Computed values

1. cubic manganese nitride Mn8N [Fm-3m, no. 225]: r²SCAN heat of formation 0.0 eV/atom
2. tetragonal zirconium vanadium nitride ZrV2N3 [P4/nmm, no. 129]: HSE heat of formation -1.2 eV/atom
3. monoclinic tin tantalum niobium oxide SnTaNbO6 [Cm, no. 8]: DFT-LDA (remark: doubtful: it includes the strain energy of another functional's geometry) heat of formation -2.7 eV/atom
4. In3AlN3As [Pmm2]: HSE heat of formation -0.1 eV/atom
5. WCo [Pmma]: GGA-PBEsol heat of formation 0.0 eV/atom
6. tetragonal indium gallium phosphide InGa4P5 [I-4m2, no. 119]: r²SCAN heat of formation -0.5 eV/atom
7. ScRuGa [P-62m]: GGA-PBEsol heat of formation -0.6 eV/atom
8. monoclinic Ga3BiSeTe5 [Cm, no. 8]: r2SCAN+rVV10 heat of formation -0.3 eV/atom
9. tetragonal Nb2TaMo2 intermetallic [I4/mmm, no. 139]: PET-OMat-S (machine-learned potential) heat of formation -0.1 eV/atom
10. orthorhombic ScCdGaAl intermetallic [Pmmm, no. 47]: GGA-PBEsol heat of formation -0.4 eV/atom
11. monoclinic MoSnS2Te2 [C2, no. 5]: r²SCAN heat of formation -0.2 eV/atom
12. KZnSb [P-6m2]: HSE heat of formation -0.5 eV/atom
13. HgZnSTe [R3m]: DFT-LDA heat of formation -0.4 eV/atom
14. rhombohedral rhodium scandium aluminum sulfide RhScAl2S6 [R-3, no. 148]: PET-OMat-S (machine-learned potential) heat of formation -1.0 eV/atom
15. monoclinic Si4Ge3Sn [Pm, no. 6]: optB88-vdW heat of formation 0.1 eV/atom
16. L12 Co3Pt: r2SCAN+rVV10 heat of formation -0.1 eV/atom
17. WTi3C4 [I4/mmm]: r2SCAN+SOC heat of formation -0.8 eV/atom
18. hexagonal molybdenum ruthenium aluminum carbide Mo6RuAlC4 [P-6m2, no. 187]: LAK (remark: doubtful: it includes the strain energy of another functional's geometry) heat of formation 0.0 eV/atom
19. monoclinic TaW2Mo intermetallic [Pm, no. 6]: GGA-PBEsol heat of formation -0.1 eV/atom
20. trigonal Sn2PtS3Te3 [P3m1, no. 156]: optB88-vdW heat of formation -0.3 eV/atom
21. tetragonal Ti4Ta4Se3S [I4mm, no. 107]: DFT-LDA (remark: doubtful: it includes the strain energy of another functional's geometry) heat of formation -0.8 eV/atom
22. tetragonal silver(II) sulphate [I-4, no. 82]: RPA@r2SCAN heat of formation -0.9 eV/atom
23. YZrP2 [P4/mmm]: r2SCAN+D3(BJ) heat of formation -1.7 eV/atom
24. orthorhombic potassium gold hydride KAuH2 [Immm, no. 71]: AM05 heat of formation -0.1 eV/atom
25. trigonal potassium lithium iridium bromide K2LiIrBr6 [P-3m1, no. 164]: GGA-PBEsol heat of formation -1.3 eV/atom
26. orthorhombic MnMo2Al3 intermetallic [Cmmm, no. 65]: HSE (remark: not the ground state) heat of formation -0.1 eV/atom
27. tetragonal barium iridium gold nitride Ba2IrAuN [P4/mmm, no. 123]: GGA-PBEsol heat of formation -0.7 eV/atom
28. rhombohedral tungsten carbide W3C2 [R-3c, no. 167]: HSE heat of formation 0.1 eV/atom
29. tetragonal calcium lutetium aluminum oxide CaLu2AlO [P4/mmm, no. 123]: GGA-PBEsol heat of formation -1.3 eV/atom
30. Mg4LaCd [P4/mmm]: SCAN (remark: doubtful: it includes the strain energy of another functional's geometry) heat of formation -0.1 eV/atom
31. CsKNa2Te2 [P4mm]: PBEsol+D3(BJ) (remark: doubtful: it includes the strain energy of another functional's geometry) heat of formation -1.0 eV/atom
32. orthorhombic WMoCo2 intermetallic [Cmmm, no. 65]: HSE (remark: doubtful: it includes the strain energy of another functional's geometry) heat of formation 0.5 eV/atom